Simulation summary

MoSi2 (space group I4/mmm), Ga on Mo's site, rich limits set by the pure elements or spontaneous vacancies, ignoring other compounds | optB86b-vdW on r²SCAN geometries (remark: not checked against measurements; may not be converged with the cell's size) | solution energy (Mo-rich, Ga from bulk Ga) 4.38 eV | solution energy (Si-rich, Ga from bulk Ga) 3.01 eV
amorphous ZrO2 between Pt(111) electrodes, O atom (bonded to 3 Zr at 2.15 to 2.46 Å and 1 Pt at 2.16 Å; 2.2 Å into the amorphous ZrO2 from the electrode's outer plane) in a stack | PBEsol ΔSCF on r²SCAN geometries (remark: atoms' shifts narrowly missed their lab check; one small model of the interface; the shift's zero is unsure by a few tenths of an eV) | core-level O 1s binding-energy shift (relative to the mean line 3 to 5.5 Å from the metal in the amorphous ZrO2) 0.40 eV | initial-state part of the O 1s shift (relative to the mean line 3 to 5.5 Å from the metal in the amorphous ZrO2) 1.02 eV | final-state (screening) part of the O 1s shift (relative to the mean line 3 to 5.5 Å from the metal in the amorphous ZrO2) -0.62 eV
diamond-cubic germanium (space group Fd-3m), complex formed by substitutional C and substitutional S, net spin 1 μB at charge +1 and 0 μB at charge 0 | DFT-r2SCAN | mass-weighted displacement ΔQ between the charge states (+1/0) 1.21 amu^½ Å | largest displacement of an atom between the charge states (+1/0) 0.05 Å
initially bare MgO(100) surface with O replaced by 2 F (11.4 per nm²), recoil ejection of MgF4 from the surface, kick along the outward normal to the group MgF4 as a whole with ligands that it shared with its neighbours, which has 1 Mg-F and 7 F-Mg bonds to the surface and whose Mg lies 0.45 Å below the highest atom, 1.41 nm² cell at 0 K | r²SCAN molecular dynamics (remark: not checked against measurements; the fragment may still share charge with the slab where its flight was stopped) | outward kinetic energy left to the MgF4 once it has escaped (estimated after a recoil of 23.88 eV) 0.89 eV
the reaction Al(C2H5)F2* → AlF2* + C2H5* on Al-terminated Ni2Al3(10-11) | optB88-vdW//rev-vdW-DF2 (remark: this method puts whole depositions too far uphill) | reaction energy (each species adsorbed separately) 0.30 eV
the reaction Ir(CH2CHCH2)(CO)3(g) + 1/4 N2H4(g) → Ir(s) + 3/2 C2H2(g) + 3 CO(g) + 3/2 H2(g) + 1/4 N2(g) | ωB97M(2) with measured sublimation enthalpies (remark: the same calculation in ωB97M-V missed its lab check) | reaction enthalpy at 298 K 4.63 eV
the reaction MoH2(EtCp)2* → MoH(EtCp)2* + H* on Mo(110) | harmonic transition-state theory on r²SCAN+rVV10//rev-vdW-DF2 (remark: the same calculation in rev-vdW-DF2 missed its lab check on barriers; an adsorbate's ring lies on the surface, and has nearly left its metal; it probably has a faster way to split) | log10 of the forward rate constant in s⁻¹ (200 °C) 11.8 | log10 of the forward rate constant in s⁻¹ (300 °C) 12.1 | log10 of the forward rate constant in s⁻¹ (400 °C) 12.3 | log10 of the backward rate constant in s⁻¹ (300 °C, per site at unit coverages) 9.5
amorphous In-Zn oxide (In:Zn = 1:2), Zn atom (bonded to 4 O; 2.92 Å from the defect) at an O vacancy (charge +2; the missing O was bonded to 1 In and 3 Zn; nearest metals Zn at 2.1 Å, Zn at 2.3 Å, In at 2.6 Å, Zn at 2.9 Å and Zn at 2.9 Å) | HSE06 on r²SCAN geometries (remark: such values missed their lab check; a learned potential made the glass) | quadrupole coupling C_Q of ⁶⁷Zn 23.6 MHz
monoclinic hafnium(IV) oxide (space group P21/c), complex formed by a substitutional Sr impurity at the Hf site and an interstitial Li atom, net spin 0 μB at charge +1 and 1 μB at charge 0 | DFT-HSE06 (remark: one charge is never the lowest (negative U); the carrier changes its orbital on the way; one vibration describes it poorly; from an extrapolated curve; such barriers missed their lab check, and real ones can be far lower) | classical capture barrier from the configuration-coordinate curves (electron capture at charge +1) 0.00 eV | Marcus capture barrier (electron capture at charge +1) 0.07 eV
HfSiO4 (space group I41/amd), Al on Si's site next to F on O's site, charge +1, spin 1/2, about C1 symmetry, nucleus: Si with 4 O at 1.63 Å, 3.28 Å from the atom with the most spin | r²SCAN on HSE06 geometries | net spin on the atom (in its Voronoi cell) -0.002 electrons
wurtzite aluminium nitride, complex formed by a substitutional S impurity at the N site and a substitutional Zn impurity at the Al site, in its lowest form at each charge | DFT-r2SCAN (remark: not checked against measurements) | transition level above valence band (+1/0) 0.06 eV | pressure coefficient of the transition level's height above the valence band (+1/0) 0 meV/GPa | pressure coefficient of the transition level's depth below the conduction band (+1/0) 42 meV/GPa
tetragonal-phase (P4mm) PbTiO3 (001) capacitor with a SrO-ended SrRuO3(001) lower electrode and a Pd(001) upper electrode, shorted, 17 cation planes thick, ending in TiO2, cubic perovskite SrRuO3 and fcc Pd strained to fit the film, abrupt single-domain model, polarized away from the top interface | TASK on r²SCAN+rVV10 geometries (remark: not checked against measurements; carriers spilled into the film in r2SCAN+rVV10, so barriers and fields reflect a pinned band edge, not the interface) | out-of-plane electric field in the film (negative if it opposes the polarization) -4.8 MV/cm
bare Pt(111), C atom (bonded to 3 H and C) of intact adsorbed acetic acid, coverage 0.94 per nm² | r²SCAN+rVV10 | shortest bond length C-H 1.08 Å | longest bond length C-H 1.09 Å | bond length C-C 1.49 Å | height above the adsorbate-free surface's top heavy atom 4.6 Å
antipolar orthorhombic Pbca ZrO2 with an uncompensated oxygen-vacancy concentration of 1.56% of O sites, clamped to the polar phase's (001) plane at +2% biaxial strain, in its own lowest orientation, Zr32O63 cell | r²SCAN+rVV10 | volume per cation site 34.33 Å³ | mean in-plane stress (positive if tensile) 7.5 GPa
B diffusion along the (10-13)[1-210] symmetric tilt grain boundary in hcp Ru | DFT-PBEsol (remark: the same calculation in r2SCAN missed its lab check) | segregation energy from its most stable site in bulk Ru (negative if bound) -2.07 eV
pristine (111) facet of Rh, ordered monolayer of the carboxylic acid C5H10O2 (R-COOH → RCOO* + ½ H2, R = butyl) | r²SCAN+rVV10 on rev-vdW-DF2 geometries (remark: this kind of calculation missed its lab check) | packing density with the lowest energy per molecule (out of 4.02, 4.6 and 5.36) 4.60 molecules/nm²
3C-gallium monophosphide, complex formed by a substitutional Cd impurity at the Ga site and a substitutional O impurity at the P site, charge -1, spin 1/2, about C3v symmetry, nucleus: O with 3 Ga at 2.05 Å and 1 Cd at 2.43 Å, part of the defect, 2.05 Å from the atom with the most spin | r²SCAN on HSE06 geometries (remark: this charge is never the stable one; probably depends on the cell's size) | quadrupole coupling eQVzz/h of ¹⁷O 3.80 MHz | net spin on the atom (in its Voronoi cell) 0.082 electrons
NiPr2⁺ (rearranged structure) + TaCl4⁻ ion-pair channel of electron collisions with TaCl4(NiPr2) in the gas phase | B2GP-PLYP-D3(BJ)//ωB97X-D3(BJ) (remark: not checked against measurements; a ground state's spin is unsure) | thermochemical threshold energy at 0 K 6.42 eV
GaN(10-10) with NH2 on all top-layer Ga sites and H on all top-layer N sites, one per site, recoil ejection of Ga(NH2) from the surface, kick along the outward normal to the group Ga(NH2) as a whole, which has 3 Ga-N bonds to the surface and whose Ga lies 2.47 Å below the highest atom, 0.99 nm² cell at 0 K, one trajectory after a recoil of 12.65 eV | r²SCAN molecular dynamics (remark: may be off, as the trajectory didn't conserve energy well) | rise of the Ga(NH2) (at 10.3 fs) 0.540 Å | rise of the Ga(NH2) (at 20.8 fs) 1.03 Å | rise of the Ga(NH2) (at 32.8 fs) 1.51 Å | rise of the Ga(NH2) (at 47.8 fs) 2.00 Å | rise of the Ga(NH2) (at 68.8 fs) 2.53 Å | rise of the Ga(NH2) (at 97.3 fs) 3.02 Å
hexagonal La2O3 (space group P-3m1), vanadium (V, which isn't a vacancy) on La's site, charge +1, spin 1/2, about Cs symmetry, nucleus: La with 7 O at 2.32 to 2.73 Å, 3.39 Å from the atom with the most spin | r²SCAN on HSE06 geometries (remark: hardly checked against measurements for such a metal; the isotropic part lacks core polarization) | isotropic ¹³⁹La hyperfine coupling a 46.0 MHz | axial ¹³⁹La hyperfine coupling b (A∥ = a + 2b) 1.93 MHz
gaseous V(SMe)4, name: tetrakis(methanethiolato)vanadium | ωB97X-D3(BJ) | Hirshfeld charge on the V atom 0.21 e | Hirshfeld charge on each methanethiolato ligand -0.05 e | Hirshfeld spin population on the V atom 1.04 | Hirshfeld spin population on each methanethiolato ligand -0.01
ZrB2 (zirconium boride) (space group P6/mmm), interstitial Zn diffusion | optB86b-vdW on r²SCAN geometries (remark: not checked against measurements) | migration barrier (along [001]) 3.36 eV | upper bound on the migration barrier (in all three dimensions) 3.42 eV | energy of the true interstitial above the lowest form, where it takes a host atom's site 3.19 eV | migration barrier as a true interstitial, never resting on a host atom's site 0.23 eV
clean AlSb(110) surface, reaction In(CH3)3(g) → In(CH3)2* + CH3* (dissociative adsorption; In(CH3)2 goes to the Sb atom and CH3 to the Al atom) at two bonded surface atoms (bare Al and bare Sb), 1.61 nm² cell | r²SCAN+rVV10 | length of the new In-Sb bond in the product 2.82 Å | length of the new C-Al bond in the product 1.96 Å
atomic N adsorbate on Si-terminated t-WSi2(112) with 14.5 preadsorbed Si/nm², 1.24 nm² cell | optB88-vdW//rev-vdW-DF2 (remark: the same calculation in rev-vdW-DF2 missed its lab check on clean surfaces; the search may have missed a lower arrangement of the layer) | formation energy (against NH3(g) and H2(g)) -0.97 eV | change in adsorption energy from the clean surface (positive if weaker) -0.74 eV